Calculated properties

Formula & Space group & Case & Theory & Remark & Work function [eV] \\
\hline
B2 FeCo & Pm3̄m, No. 221 & (110) slab, slab thickness = 5.9 Å & PBEsol & - & 5.0 \\
Sn₂HfTe₆ & - & nanosheet & LDA & - & 5.4 \\
Mg2PtSi & P63/mmc & (10-10) surface, 7.4 Å film & LDA & - & 3.5 \\
Ni4InSb & P-6m2 & (11-20) surface, 6.4 Å film & PBE & - & 4.6 \\
NiNbSi & F4̄3m, No. 216 & (110) slab, slab thickness = 6.0 Å & WC & - & 4.4 \\
Au & - & (111) film, about 12 Å thick, with Pt for the outermost Au & AM05 & - & 5.8 \\
MoNiSi & - & (110) film, about 10 Å thick (on the ordered crystal's own axes), with V for the outermost Mo & r2SCAN & doubtful & 4.6 \\
HfWO₄ & Pmmm, No. 47 & (100) slab, slab thickness = 7.6 Å & optB86b-vdW & - & 3.8 \\
Mn2Sb & P4/nmm & (100) surface, 9.7 Å film & PBEsol & not the ground state & 4.3 \\
GeBi2Te4 & - & neutral Te-on-Bi antisite in a sheet, under +1% of biaxial strain in its plane, 28-atom cell & r2SCAN & - & 4.5 \\
ordered GaTe₀.₅Se₀.₅ & R3̄m, No. 166 & (112̄0) slab, slab thickness = 4.0 Å & PBEsol & - & 4.9 \\
TiSe & Pnma, No. 62 & (001) slab, slab thickness = 15.7 Å & r2SCAN & - & 3.9 \\
HfSe₂ & - & phosphorus-for-selenium substitution (PSe) in a sheet, in-plane strain εxx = εyy = -0.8%, 4.17% P & PBE & - & 5.8 \\
CoNiAl2 & Pmma & (100) surface, 6.1 Å film & BLYP & - & 4.2 \\
HfSn3Se8 & P2/m & sheet, 2 layers & LDA & - & 6.0 \\
NiPdSi₂ & Pmn2₁, No. 31 & (010) slab, slab thickness = 10.7 Å & AM05 & - & 4.6 \\